Computed values

r²SCAN+rVV10 run on PbC4NH5S2 (P-1) finished: mass-specific isochoric heat capacity at 298 K = 0.444 J g⁻¹ K⁻¹
r²SCAN + SOC run on YBaF₅ (No. 15), n-type carriers finished: Seebeck coefficient S at T = 900 K and doping concentration 1e+18 cm⁻³ = -806 uV/K, Seebeck coefficient S at T = 900 K and doping concentration 1e+19 cm⁻³ = -607 uV/K, Seebeck coefficient S at T = 900 K and doping concentration 1e+20 cm⁻³ = -409 uV/K, Seebeck coefficient S at T = 900 K and doping concentration 1e+21 cm⁻³ = -209 uV/K